| Formula | Symmetry | Case | Method | Remark | Calculated minimum direct band gap [eV] | observed |
|---|---|---|---|---|---|---|
| beta-Si₃N₄ | - | -2% biaxial strain in the (0001) plane | GFN1-xTB (tight binding) | - | 5.723 | unstrained Si3N4 (c (cubic), Fd-3m): band gap = 4.8 eV |
| CsPbI₃ | Pm3̄m | on the lattice of CsPbBr3 | optB86b-vdW | - | 0.669 | - |
| SnSi2 | P3m1 | - | GGA-PBEsol | doubtful: the gap is so narrow that the bands may be crossed or inverted | 0.024 | - |
| InAlPSb | Pmm2 | - | GGA-PBEsol | - | 0.159 | - |